Calculated properties

At the HSE06 ΔSCF on r2SCAN+rVV10 geometries level, a C atom (in C6H16O4V; bonded to H, O and 2 C; one of 2 alike) of the adsorbed product of the step O-VO(OiPr)2* + H2O → O-V(OH)2(OiPr)2* (earlier: VO(OiPr)3 binds at O-H and loses OiPr as iPrOH) on α-cristobalite SiO$_2$ (101) with silanol number α$_{OH}$ = 4.9 nm⁻² (single silanols) (θ = 0.61 nm⁻²) (remark: not checked against measurements; the product may have lower forms) shows a core-level C 1s binding-energy shift (relative to C bonded to H, O and 2 C in gaseous VO(OiPr)3) of 0.08 eV.